DFT results

## Ba₃Pd₂Zn₄ [#12]
DFT (r2SCAN) results
resistivity times mean free path along worst axis: 22.2 ×10⁻¹⁶ Ω m²

## Y₃Ge₅ [#43]
DFT (r2SCAN) results
resistivity times mean free path along worst axis: 60.1 ×10⁻¹⁶ Ω m²

## SrCaAl2Si2 [P-3m1]
DFT (r2SCAN) results
resistivity times mean free path along worst axis: 32.8 ×10⁻¹⁶ Ω m²

## BaMg₂Ag₄Zn [#166]
DFT (r2SCAN) results
resistivity times mean free path along worst axis: 24.3 ×10⁻¹⁶ Ω m²